First-principles data

The band of the torsion of OH bonded to Hf (one mode per cell) at the reacting site after the step O-Hf(NEtMe)(OH)2* + H2O → O-Hf(OH)3* + HNEtMe (earlier: Hf(NEtMe)4 binds at O-H and loses NEtMe as HNEtMe, then H2O replaces the grafted group's NEtMe with OH, releasing HNEtMe (twice)) on α-cristobalite SiO2(101) with 4.9 single silanols per nm² (1.6 nm² cell) was studied in rev-vdW-DF2 (remark: such values missed their lab check in r2SCAN+rVV10; the product may have lower forms; less sure, as it couples to atoms that were held), where its harmonic wavenumber equals 439 cm-1.